single Ca atom inserted into the a-Si:H network at 10 at.% H, total cell charge 0, mean over cells of the lowest-energy site | r2SCAN (remark: not checked against measurements; a learned potential made the glass; the glass settled further in some cells) | insertion energy relative to bulk Ca -1.64 eV | solution energy relative to an isolated Ca atom -3.75 eV
monoclinic HfO2 (P21/c), La on Hf's site next to Nb on Hf's site, charge -1, spin 1/2, about C1 symmetry, nucleus: Hf with 7 O at 2.04 to 2.25 Å, 3.51 Å from the atom with the most spin | HSE06 (remark: hardly checked against measurements for such a metal; the isotropic part lacks core polarization) | ¹⁷⁷Hf A-tensor eigenvalue of smallest magnitude 5.85 MHz | ¹⁷⁷Hf principal hyperfine coupling constant (middle by magnitude) 6.30 MHz | hafnium-177 hyperfine interaction tensor eigenvalue farthest from zero 6.86 MHz
(101) surface of α-cristobalite SiO2 with OCH3 at a coverage of 4.9 nm⁻², surface O atom (bonded to Si, and to Si of the adsorbate; 0.8 Å below the adsorbate-free surface's top heavy atom) beside reacted SiCl4 (split into Cl3Si (on O) and CH3Cl (with CH3 from the slab, with no bond to the surface)), surface concentration Γ = 0.61 nm⁻² | HSE06 ΔSCF on r²SCAN+rVV10 geometries (remark: its lab check passed, but had no case like this; other products may be lower) | BE(O 1s) relative to E_vac of the surface prior to adsorption (single-line experimental calibration) 537.39 eV | O 1s core-level shift with respect to the substrate line 0.59 eV
gaseous ZnFI, name: fluoroiodozinc | binary-encounter-Bethe (BEB) theory on G0W0 levels//ωB97X-D3(BJ) (remark: not checked against measurements) | electron-impact ionisation rate coefficient for Maxwellian electrons at kT = 2 eV 2.6e-16 m³/s | electron-impact ionisation rate coefficient for Maxwellian electrons at kT = 3 eV 2.2e-15 m³/s | electron-impact ionisation rate coefficient for Maxwellian electrons at kT = 5 eV 1.4e-14 m³/s | electron-impact ionisation rate coefficient for Maxwellian electrons at kT = 10 eV 6.6e-14 m³/s
tetragonal SrTiO3(001), SrO-ended, hydroxylated and restructured, bearing OH bridged between two Sr as well as lattice OH, with 0.8 HCl nm⁻² adsorbed, 1.21 nm² surface cell | r²SCAN+rVV10 (remark: a rebuilt layer, which a real surface needn't reach) | mean net atomic charge (Bader) before modification, surface Sr that gains 1 added Cl neighbors 1.63 e | mean net atomic charge (Bader) after modification, surface Sr with 1 added Cl neighbors 1.63 e | average initial length of the Sr–O back bonds left unbroken by the modification, for surface Sr atoms that bond to 1 added Cl 2.606 angstrom | average backbond length to O after the modification for surface Sr bound to 1 of the added Cl (intact backbonds only) 2.629 angstrom
AlN(10-10) surface with each top-layer Al capped by one NH2 and each top-layer N by one H, band of the wag of NH2 bonded to Al (the lower in wavenumber of 2 such; 2 modes per cell) at the reacting site before the step N-H* + N-Hf(NH2)3* → (N)2Hf(NH2)2* + NH3 (earlier: HfCl4 binds at N-H and loses Cl as HCl, then NH3 replaces the grafted group's Cl with NH2, releasing HCl (three times)), cell area 0.9 nm² | PBEsol (remark: not checked against measurements; another conformer than in r2SCAN+rVV10) | infrared intensity per cell for polarization perpendicular to the surface 29 km/mol
amorphous Si2N2O with 1.7 NH2, 3.4 OH and 3.4 NH per nm², etch step (*O)SiF3 + HCl(g) → *OH + SiClF3(g) (HCl breaking the last Si-O back bond; once the site has reacted with 2 HF; the site also has a dative bond to *NH2), at the Si that starts bonded to F at 1.64, F at 1.64, F at 1.67, N at 1.75 and O at 1.77 Å, whose 1.77 Å bond breaks, 1.18 nm² cell | r²SCAN+rVV10 (remark: one patch of a glass that a learned potential made; one site of one small amorphous model; the reference surface relaxed to a lower form; the surface is metastable, as it has a lower form) | Si-Cl distance at the transition state (a bond that the reaction forms) 2.64 Å | O-H distance at the transition state (a bond that the reaction forms) 1.37 Å | chlorine–hydrogen separation in the transition state for the bond that breaks 1.51 angstrom | silicon–oxygen separation in the transition state for the bond that breaks 1.95 angstrom | silicon–nitrogen separation in the transition state for the bond that breaks 1.73 angstrom | lower bound on the imaginary frequency of the transition state 798 1/cm
rhodium (Fm-3m), N adatom on the (111) surface, unreconstructed vicinal (332), close-packed B-type steps (triangular microfacet), terrace width 12.3 Å, one N per 8.0 Å of step length, N at a step site bound to 2 step-edge Rh | PBEsol (remark: not checked against measurements; on a coarse k-mesh; may be a saddle) | relative energy ΔE with respect to the preferred site at the step 0.14 eV
gas-phase insertion pathway from YCl3 + SiCl2 to Y(SiCl3)Cl2 | collision-limit rate theory on ωB97M-V//ωB97X-D3(BJ) (remark: this method missed its lab check on rates; no saddle was found, and the real rate may be far lower; a species has a lower isomer; may be far slower at low pressure; the bond is only partly broken in the product) | decadic logarithm of an upper limit on the reaction rate constant in cm³ per molecule per second at 100 °C in the high-pressure limit -9.6 | decadic logarithm of an upper limit on the reaction rate constant in cm³ per molecule per second at 200 °C in the high-pressure limit -9.5 | decadic logarithm of an upper limit on the reaction rate constant in cm³ per molecule per second at 300 °C in the high-pressure limit -9.5 | decadic logarithm of an upper limit on the reaction rate constant in cm³ per molecule per second at 400 °C in the high-pressure limit -9.5
reaction EtCpH* → (EtCp)* + H* on Si-terminated NiSi2(111) precovered with 13.0 Si per nm², 1.15 nm² cell, EtCpH: 1-ethylcyclopentadiene | harmonic transition-state theory on r²SCAN+rVV10//rev-vdW-DF2 (remark: the same calculation in rev-vdW-DF2 missed its lab check on clean surfaces' barriers; the surface itself rearranges; the barrier may be too high, as the path starts above the reactants' lowest state) | log10 k_fwd (s⁻¹) at 200 °C -0.2 | log10 k_fwd (s⁻¹) at 300 °C 2.4 | log10 k_fwd (s⁻¹) at 400 °C 4.2
a-GeO2, reaction Ge-O + NH3 → Ge-NH2 + H-O of one molecule with one Ge-O bond, at the transition state of one 1.76-Å bond, selected as giving a low product energy, whose attacked Ge carries 4 O and whose leaving O carries 2 Ge set at 142° to the bond | r²SCAN+rVV10 (remark: a learned potential made the glass) | Bader atomic charge Q of the attacked germanium centre 2.44 e | AIM charge on the departing oxygen atom -1.25 e | Bader charge on the N atom of the molecule -1.38 e | QTAIM charge of the transferred H atom 0.56 e
Th diffusion along the Σ3 (111)[1-10] symmetric tilt grain boundary in fcc Ir | PBEsol (remark: the same calculation in r2SCAN missed its lab check) | activation energy for migration of the Th–vacancy pair on Ir sites along [1-10] 2.51 eV | activation energy for migration of the Th–vacancy pair on Ir sites along [11-2] 2.51 eV